Computed values

- monoclinic silver chromium thiophosphate (AgCrP2S6) (P2/c): r²SCAN+rVV10 (remark: not the ground state) average electron effective mass 1.48 m_0
- monoclinic SrCa4O5 (C2/m): DFT-LDA (remark: doubtful) average electron effective mass 0.53 m_0
- monoclinic TlNbOBr4 (C2), sheet, 2L: r2SCAN meta-GGA average electron effective mass 0.64 m_0
- tetragonal Cu2ZnBr4 (P-42m): HSE06 hybrid DFT average electron effective mass 0.28 m_0
- orthorhombic K2AgAuC4 (Pmmm): HSE06 hybrid DFT average electron effective mass 0.42 m_0
- monoclinic Pb2CdO2I2 (C2/m), sheet, layer number N = 1: r²SCAN+rVV10 average electron effective mass 0.40 m_0
- rhombohedral yttrium(III) bromide (YBr3) (R-3), sheet, 2L: HSE06+D3(BJ) average electron effective mass 1.14 m_0
- Sr2CdTeO6 (C2/m): DFT (PBEsol) average electron effective mass 0.38 m_0
- monoclinic Ga2Al3PSb2As2 (C2): LAK average electron effective mass 0.20 m_0
- monoclinic W2Mo3S9Se (Cm), sheet, 2L: HSE06+D3(BJ) average electron effective mass 0.36 m_0
- Mg4HgSeTe4 (I-4): DFT-LDA average electron effective mass 0.14 m_0
- monoclinic CuAg5As2S8 (C2): r2SCAN meta-GGA average electron effective mass 0.14 m_0
- orthorhombic TlGaO2 (Ima2): r2SCAN meta-GGA average electron effective mass 0.50 m_0
- rhombohedral CdZn3Se2Te2 (R3m): r²SCAN+D4 average electron effective mass 0.12 m_0
- monoclinic CsRbIn2O2 (Cm): TASK average electron effective mass 0.63 m_0
- monoclinic Te4O4Se3S (Cm): r²SCAN+D3(BJ) average electron effective mass 0.25 m_0
- monoclinic Ga6P5Sb (Cm): DFT-LDA (remark: doubtful) average electron effective mass 0.24 m_0
- orthorhombic MgCd2SSe2 (Cmc2_1): DFT (PBEsol) average electron effective mass 0.14 m_0
- hexagonal lead monoxide (PbO) (P6_3mc), sheet, 4L: r2SCAN meta-GGA average electron effective mass 0.59 m_0
- triclinic antimony(III) sulfide (Sb2S3) (P-1), sheet, layer number N = 1: rVV10 average electron effective mass 0.54 m_0
- tetragonal CaLa2ThN4 (I4/mmm): r2SCAN meta-GGA average electron effective mass 0.35 m_0
- monoclinic yttrium(III) oxide (C2/m): r2SCAN meta-GGA average electron effective mass 1.13 m_0
- Ba2N6BrCl (Pm): DFT-LDA average electron effective mass 0.93 m_0
- monoclinic KIrTe2 (C2/m): r2SCAN meta-GGA (remark: doubtful) average electron effective mass 0.27 m_0